Calculated properties

| compound | symmetry | method | remark | thermopower of the undoped material at 300 K assuming DOS-proportional scattering [uV/K] | thermopower of the undoped material at 600 K assuming DOS-proportional scattering [uV/K] | thermopower of the undoped material at 900 K assuming DOS-proportional scattering [uV/K] |
|---|---|---|---|---|---|---|
| DyPdSb | P63mc | r2SCAN + SOC | The undoped crystal's own electrons and holes change the coefficient by 10 μV/K or more up to 10²⁰ per cm³ at 300 K, up to 10²⁰ at 600 K and up to 10²⁰ at 900 K, and the second set's often at heavier doping and lower temperature too. Those values, of which some even have their sign reversed, hang on the overlap, and on giving electrons and holes the same relaxation time. In the DFT code and without spin-orbit coupling, HSE06 gives these bands no gap | 113 | 78 | 58 |